Computed values

| Crystal | Symmetry | System | Theory | Remark | Result |
|---|---|---|---|---|---|
| monoclinic hafnium oxide | - | carbon dopant on an oxygen site neighboring an indium dopant on a hafnium site, charge 0, spin 1/2, on the O site with 3 Hf at a mean 2.08 Å, about C1 symmetry, nucleus: O with 3 Hf at 2.13 to 2.18 Å and 1 In at 2.42 Å, 2.87 Å from the atom with the most spin | r2SCAN on HSE06 geometries | - | atomic spin population (Voronoi partitioning) 0.019 electrons |
| diamond cubic Si | Fd-3m | Au on Si's site next to Sn on Si's site, charge +1, spin 1, about C3v symmetry, nucleus: Au with 3 Si at 2.42 Å and 1 Sn at 2.70 Å, part of the defect and with the most spin | DD-PBE0 on HSE06 geometries | the ground state is unsure | atomic spin population (Voronoi partitioning) 0.290 electrons |
| hexagonal lanthanum oxide | P-3m1 | copper dopant on a lanthanum site, charge +1, spin 1/2, about C1 symmetry, nucleus: La with 7 O at 2.33 to 2.78 Å, 2.78 Å from the atom with the most spin | r2SCAN on HSE06 geometries | a lower, rearranged state exists | atomic spin population (Voronoi partitioning) -0.006 electrons |
| zinc-blende SiGe | F-43m | mercury dopant on a silicon site, an ordered alloy, charge +1, spin 3/2, about Td symmetry, nucleus: Si with 4 Ge at 2.38 to 2.40 Å, 3.96 Å from the atom with the most spin, mean of 12 alike | HSE06 | the ground state is unsure; probably depends on the cell's size; sensitive to the k-mesh | atomic spin population (Voronoi partitioning) 0.036 electrons; site-projected net spin of p character (PAW sphere) 0.012 electrons; d-orbital spin population in the atom's PAW sphere 0.003 electrons |
| bixbyite In2O3 | Ia-3 | Mo on In's site next to interstitial O, charge 0, spin 1/2, on the In site with 6 O at a mean 2.19 Å, about C1 symmetry, nucleus: Mo with 7 O at 1.80 to 2.38 Å, part of the defect and with the most spin | r2SCAN on HSE06 geometries | - | atomic spin population (Voronoi partitioning) 0.807 electrons |
| rutile tin dioxide | P4_2/mnm | tantalum dopant on a tin site neighboring a zinc dopant on a tin site, charge 0, spin 1/2, about Cs symmetry, nucleus: Ta with 6 O at 1.86 to 2.09 Å, part of the defect, 4.92 Å from the atom with the most spin | r2SCAN on HSE06 geometries | - | atomic spin population (Voronoi partitioning) 0.000 electrons |
| aluminum nitride | - | molybdenum dopant on an aluminum site, charge -1, spin 2, about C1 symmetry, nucleus: Al with 4 N at 1.86 to 1.91 Å, 3.17 Å from the atom with the most spin | PBEsol on HSE06 geometries | - | atomic spin population (Voronoi partitioning) 0.024 electrons |
| 4H-silicon carbide | P6_3mc | technetium dopant on a silicon site, 4H polytype, charge 0, spin 1/2, on the quasi-cubic site of Si, about C1 symmetry, nucleus: Si with 4 C at 1.88 to 1.90 Å, 3.04 Å from the atom with the most spin | PBEsol on HSE06 geometries | - | atomic spin population (Voronoi partitioning) 0.010 electrons |
| corundum (alumina) | - | molybdenum at an interstitial site, charge +1, spin 1/2, about Ci symmetry, nucleus: Al with 6 O at 1.83 to 2.00 Å, 2.85 Å from the atom with the most spin, mean of 2 alike | DD-PBE0 on HSE06 geometries | - | atomic spin population (Voronoi partitioning) 0.004 electrons |
| gallium phosphide | - | oxygen dopant on a phosphorus site neighboring a silicon dopant on a gallium site, charge -1, spin 1/2, about C1 symmetry, nucleus: Ga with 4 P at 2.37 to 2.39 Å, 7.09 Å from the atom with the most spin | r2SCAN on HSE06 geometries | this charge is never the stable one | atomic spin population (Voronoi partitioning) 0.037 electrons |
| MgO | Fm-3m | F on O's site next to Sc on Mg's site, charge +1, spin 1/2, about C2v symmetry, nucleus: F with 5 Mg at 2.08 to 2.24 Å and 1 Sc at 2.26 Å, part of the defect, 2.26 Å from the atom with the most spin | PBEsol on HSE06 geometries | - | atomic spin population (Voronoi partitioning) 0.038 electrons |
| HfSiO4 | I41/amd | Al on Si's site next to N on O's site, charge +3, spin 1/2, about C1 symmetry, nucleus: Hf with 8 O at 2.00 to 2.41 Å, 3.29 Å from the atom with the most spin | r2SCAN on HSE06 geometries | - | atomic spin population (Voronoi partitioning) 0.017 electrons |